{"formula": "ZnAl2HfO6", "sg": "R3", "xc": "r²SCAN+D3(BJ)-ATM", "directional harmonic mean hole mass ⟨1/mh*⟩⁻¹ [mₑ]": 1.867}
{"formula": "Ba2Al3InSe4Te4", "sg": "Pm", "xc": "r²SCAN+D3(BJ)-ATM", "directional harmonic mean hole mass ⟨1/mh*⟩⁻¹ [mₑ]": 0.691, "energy relative to the composition-weighted average of BaAl2Se2Te2 and BaIn2Se2Te2 in their Cccm forms [meV per atom]": 6.054}